DFT results

We ran r2SCAN+U on monoclinic AmUSr2O6 in P21/c and found that its enthalpy of formation is -3.42 eV atom⁻¹. When rhombohedral ZrBaAs2 in R3m is calculated with r2SCAN+rVV10, the enthalpy of formation is -1.29 eV atom⁻¹. When trigonal PuAlSrO6 in P-31c is calculated with r2SCAN+U, the enthalpy of formation is -2.81 eV atom⁻¹. When tetragonal HfSrN2 in I-42d is calculated with r²SCAN, the enthalpy of formation is -1.54 eV atom⁻¹.